DFT results

## monoclinic hafnia in #14, S at the O position next to F at the O position
HSE results
remark: a level of F_O–S_O may be missing
binding energy E_b (E_F at midgap, positive if bound): 0.29 eV
binding energy E_b (E_F at the CBM, positive if bound): 0.68 eV
binding energy E_b (neutral defects, positive if bound): 0.43 eV